First-principles data

1. pristine Ag(111), surface Ag atom (bonded to H and 9 Ag; 0.1 Å above the adsorbate-free surface's top heavy atom; one of 3 alike) beside the adsorbed product of the step H2O → OH* + H* (H2O dissociates at a bond to H), 0.87 nm⁻² coverage: r2SCAN ΔSCF on r2SCAN+rVV10 geometries (remark: the product may have lower forms) core-level Ag 3d5/2 binding energy (from the Fermi level, calibrated to one measured line) 368.23 eV, core-level Ag 3d5/2 binding-energy shift (relative to the substrate's own line) -0.08 eV, initial-state part of the Ag 3d5/2 shift (relative to the substrate's own line) -0.11 eV, final-state (screening) part of the Ag 3d5/2 shift (relative to the substrate's own line) 0.03 eV